CdGaSbTe(100) slab (space group Pmn21), against: TiO2
functional: band alignment (HSE06, as a correction to r²SCAN+rVV10)
barrier for electrons from rutile TiO2 by HSE06: 1.04 eV
barrier for holes from rutile TiO2 by HSE06: -3.18 eV
limiting barrier from rutile TiO2 by HSE06: -3.18 eV